Simulation summary

[r2SCAN] Rh2FeAl in Fm-3m: net moment = 1.13 μB per atom
[r2SCAN+U+rVV10] Ti3TeCl7 in P3m1 (remark: One compound that might be among its lowest competing phases, Ti5Te6 (structure by analogy, space group P-3m1, with 33 atoms in its primitive cell), went uncalculated, so the energy above the hull may be too low): energy above hull = 30 meV/atom
[r2SCAN+U] Ag5Co2F12 in C2/m: net moment = 0.00 μB per atom
[r2SCAN] TaRh2Au in P4/mmm: bulk modulus = 258 GPa
[r2SCAN] Ba5Y in P4/mmm: site moments (Y) = 0.39 μB
[r2SCAN+rVV10] Tl3CeBi2S6 in C2/m: mean electron mass = 0.28 electron masses
[r2SCAN] UAuGe in P63/mmc: permittivity at 633 nm (ε1) = 5.9, permittivity at 633 nm (ε2) = 23
[r2SCAN+rVV10] VS4I in P-1: electrons per atom (filled shells, V 3d) = 3.9, band centre from the Fermi level (filled shells, V 3d) = -2.40 eV, electrons per atom (filled shells, S 3p) = 4.2, band centre from the Fermi level (filled shells, S 3p) = -3.91 eV, electrons per atom (filled shells, I 5p) = 5.1, band centre from the Fermi level (filled shells, I 5p) = -2.11 eV
[r2SCAN] Hf2Cr3Al in R-3m: shear modulus = 66.2 GPa, Young's modulus = 160 GPa, Poisson ratio = 0.21, density = 8.90 g/cm³, hydrostatic bulk modulus = 91.4 GPa, universal anisotropy index = 0.27
[r2SCAN] Y4Rh7As6 in Im-3m: unscreened plasma energy of free electrons = 2.80 eV, lowest plasmon = 17.12 eV, sunlight absorbed by an opaque piece = 47 %, daylight through a 10 nm film = 24 %, mean interband ε2 from 800 to 2500 nm = 32
[r2SCAN] Sc3Cu2Al7 in R-3m: colour CIELAB (L*) = 81, colour CIELAB (a*) = 1, colour CIELAB (b*) = 0.00, colour CIELAB (C*) = 1
[r2SCAN] BeSnP2 in I-42d: mean electron mass = 0.35 electron masses
[r2SCAN+U] Ba2Cu2VF12 in P-1: nearest neighbours (V–F) = 1.80 Å, nearest neighbours (Cu–F) = 1.86 Å, nearest neighbours (Ba–F) = 2.71 Å
[r2SCAN] FeNiPdPt in I-4m2: states at Fermi level with spin-orbit coupling = 0.90 per eV per atom
[r2SCAN] Sc2Sn5 in Pmmn: absorption of a small sphere in water (400 to 700 nm) = 13 μm²/μm³, absorption of a small sphere in water (700 to 1350 nm) = 3.6 μm²/μm³
[r2SCAN+U] Sr7Mn4O12 in P21/c: energy of formation = -2.68 eV per atom